Simulation summary

crystal, system, method, remark, trap level E_t(+2/+1) above E_V of monoclinic HfO2 [eV], E_CBM(monoclinic HfO2) − ε(+2/+1) [eV], (+2/+1) charge transition level above the a-SiO2 VBM [eV], "E_c − E(+2/+1), amorphous SiO2 [eV]"
C on Hf's site near the interface of monoclinic HfO2(001) on amorphous SiO2, "site bonded to 7 O atoms, 0.4 Å on the monoclinic HfO2 side of interface 2", HSE06, one site in one model; a metastable level; includes a wider rearrangement of the stack; involves a charge at which the stack's own anions bond to each other; this method missed its lab check, 1.14, 4.54, 1.75, 5.72